Simulation summary

crystal	space group	system	theory	remark	result
low-density amorphous structure of InGaZnO₄ at 4.75 grams per cubic centimetre	-	O atom (neighbours Ga at 1.94 Å (which has 4 O), Zn at 2.00 Å (4 O), In at 2.17 Å (5 O), In at 2.25 Å (5 O); 1.8 Å from the defect) at an O vacancy (charge +2; the missing O was bonded to 2 In and 1 Ga; nearest metals Ga at 1.7 Å, In at 2.5 Å, In at 2.7 Å, Zn at 3.1 Å and In at 3.4 Å)	r2SCAN ΔSCF	not checked against measurements; a learned potential made the glass; without the cell's charged background, about 0.2 eV higher per unit of positive charge	O 1s core-level shift (CLS) from the mean O binding energy in the pristine film 0.67 eV
amorphous In-Ga-Zn oxide (In:Ga:Zn = 1:1:4)	-	O atom (of a hydroxyl; neighbours Zn at 1.94 Å (which has 4 O), In at 2.06 Å (3 O); H at 1.015 Å; 1.01 Å from the defect) at interstitial H (charge -1; as a hydroxyl; nearest metals Zn at 2.2 Å, Zn at 2.3 Å, In at 2.5 Å, Zn at 2.7 Å and Zn at 2.9 Å)	LAK ΔSCF on r2SCAN geometries	a learned potential made the glass; metals trap two of the electrons, and in HSE06 such forms are almost never as stable as charge +1; includes a lasting rearrangement of the glass; without the cell's charged background, about 0.2 eV higher per unit of positive charge	O 1s core-level shift (CLS) from the mean O binding energy in the pristine film 0.58 eV
sinoite (Si₂N₂O)	-	Ti on the Si site, charge 0, atom: O with 1 Si at 1.62 Å and 1 Ti at 1.80 Å, 1.8 Å from the defect	HSE06 ΔSCF on r2SCAN geometries	such values missed their lab check	ΔBE(O 1s) vs. defect-free bulk -0.82 eV
amorphous In-Zn oxide (In:Zn = 1:1)	-	O atom (neighbours Zn at 1.97 Å (which has 4 O), In at 2.17 Å (6 O), In at 2.17 Å (6 O), In at 2.22 Å (5 O)), defect-free, quenched sample 3	HSE06 ΔSCF on r2SCAN geometries	not checked against measurements; a learned potential made the glass	O 1s core-level shift (CLS) from the mean O binding energy in the pristine film -0.05 eV
α-Al2O3	R-3c	C on Al's site next to a vacancy of Al, charge -2, atom: O with 1 C at 1.29 Å and 2 Al at 1.97 to 2.01 Å, 1.3 Å from the defect	r2SCAN ΔSCF	such values missed their lab check	ΔBE(O 1s) vs. defect-free bulk 2.07 eV; initial-state O 1s binding-energy shift with respect to the pristine crystal 1.99 eV; final-state contribution to the O 1s core-level shift relative to the perfect crystal 0.08 eV
HfO2 on Ga-terminated GaAs(001)	-	O atom (bonded to 3 Hf at 2.04 to 2.14 Å; 6.1 Å into the amorphous HfO2 from the interface) in a stack	r2SCAN ΔSCF on HSE06 geometries	atoms' shifts narrowly missed their lab check; one small model of the interface	core-level shift (CLS) of O 1s from its mean binding energy at interior sites of the amorphous HfO₂ 0.30 eV
SiO₂(101) (α-cristobalite, single SiOH: 4.9 nm⁻²)	-	O atom (in Cl3H2Hf2O3; bonded to H and Hf; accepting an H bond from O) of the adsorbed product of the step Hf-O-H* + HfCl4 → Hf-O-HfCl3* + HCl (earlier: HfCl4 binds at O-H and loses Cl as HCl, then H2O replaces the grafted group's Cl with OH, releasing HCl (three times)), θ = 0.61 nm⁻²	PBEsol ΔSCF on r2SCAN+rVV10 geometries	not checked against measurements; the product may have lower forms	O 1s chemical shift referenced to the oxygen atom bonded to 2 H in the free H₂O molecule -1.73 eV
Si₃N₄ (amorphous, 4.3 NH₂ + 4.3 NH per nm²)	-	O atom (bonded to C, and to Si of the surface) of intact adsorbed MeCHO, θ = 0.86 nm⁻²	HSE06 ΔSCF on r2SCAN+rVV10 geometries	not checked against measurements; one small patch, and a learned potential made the glass; the surface is metastable, as it has a lower form; at best metastable, as a reacted form is lower	core-level O 1s binding-energy shift (relative to O bonded to C in gaseous MeCHO) -3.44 eV
amorphous In-Ga-Zn oxide (In:Ga:Zn = 3:1:1)	-	O atom (neighbours In at 2.08 Å (which has 5 O), In at 2.20 Å (5 O), In at 2.26 Å (6 O), Zn at 2.43 Å (5 O); 2.67 Å from the defect) at interstitial H (charge -1; as H on metal; nearest metals In at 1.8 Å, Zn at 1.9 Å, Ga at 2.7 Å, In at 2.9 Å and In at 3.3 Å)	LAK ΔSCF on r2SCAN geometries	not checked against measurements; a learned potential made the glass; usually not the lowest form at this charge; without the cell's charged background, about 0.2 eV higher per unit of positive charge	O 1s core-level shift (CLS) from the mean O binding energy in the pristine film -0.72 eV
alpha-SnO	-	oxygen–tin divacancy (V_O–V_Sn), charge 0, atom: O with 3 Sn at 2.09 to 2.13 Å, 2.5 Å from the defect	r2SCAN ΔSCF	such values missed their lab check	ΔBE(O 1s) vs. defect-free bulk -0.37 eV; initial-state O 1s binding-energy shift with respect to the pristine crystal -0.54 eV; final-state contribution to the O 1s core-level shift relative to the perfect crystal 0.17 eV
clean (111) surface of copper	-	O atom (bonded to H and C, and to Cu of the surface) of intact adsorbed ethylene glycol, θ = 1.14 nm⁻²	PBEsol ΔSCF on r2SCAN+rVV10 geometries	not checked against measurements	core-level O 1s binding-energy shift (relative to O bonded to H and C in gaseous glycol, 1.42 Å from its heavy neighbour, after adding the adsorbate-free surface's work function) -0.95 eV
cubic Y₂O₃	-	Si on the Y site, charge +1, on the Y site with 6 O at 2.25 to 2.33 Å, atom: O with 1 Si at 1.69 Å and 3 Y at 2.44 to 2.50 Å, 1.7 Å from the defect	PBEsol ΔSCF on r2SCAN geometries	such values missed their lab check	ΔBE(O 1s) vs. defect-free bulk 1.31 eV
In₂O₃ with an amorphous structure	-	O atom (neighbours In at 2.07 Å (which has 5 O), In at 2.10 Å (5 O), In at 2.15 Å (7 O), In at 2.31 Å (5 O); 2.66 Å from the defect) at interstitial H (charge -1; as H on metal; nearest metals In at 1.9 Å, In at 2.0 Å, In at 2.8 Å, In at 2.8 Å and In at 3.1 Å)	r2SCAN ΔSCF	not checked against measurements; a learned potential made the glass; usually not the lowest form at this charge; includes a lasting rearrangement of the glass; without the cell's charged background, about 0.2 eV higher per unit of positive charge	O 1s core-level shift (CLS) from the mean O binding energy in the pristine film -0.15 eV
amorphous ternary oxide containing indium and zinc in a mole ratio of 2 to 1	-	O atom (neighbours Zn at 1.93 Å (which has 4 O), In at 2.18 Å (5 O), In at 2.22 Å (5 O), In at 2.44 Å (6 O); 2.55 Å from the defect) at interstitial H (charge -1; as H on metal; nearest metals In at 1.9 Å, In at 2.1 Å, In at 3.6 Å, In at 3.7 Å and In at 3.8 Å)	LAK ΔSCF on r2SCAN geometries	not checked against measurements; a learned potential made the glass; usually not the lowest form at this charge; without the cell's charged background, about 0.2 eV higher per unit of positive charge	O 1s core-level shift (CLS) from the mean O binding energy in the pristine film -0.51 eV
amorphous ternary oxide containing indium and gallium in a mole ratio of 1 to 1	-	O atom (neighbours Ga at 1.83 Å (which has 5 O), In at 2.05 Å (5 O), In at 2.12 Å (5 O)), non-defective cell, melt-quench realization 4	r2SCAN ΔSCF	not checked against measurements; a learned potential made the glass	O 1s core-level shift (CLS) from the mean O binding energy in the pristine film -0.32 eV
bare CoSi₂(111) slab whose topmost trilayer is Si–Co–Si	-	O atom (bonded to S, and to Si of the surface; one of 2 alike) of intact adsorbed SO2, θ = 0.91 nm⁻²	r2SCAN ΔSCF on r2SCAN+rVV10 geometries	not checked against measurements	O 1s core-electron binding energy shift (ΔCEBE) relative to O bound to S in an isolated SO₂ molecule once the adsorbate-free substrate's work function is added -3.37 eV; initial-state contribution to the O 1s core-level shift relative to O bonded to S in gas-phase SO₂, with the work function of the adsorbate-free surface added 0.26 eV; final-state component ΔE_final of the O 1s shift from O bonded to S in SO₂ gas, after addition of the work function of the surface without adsorbate -3.63 eV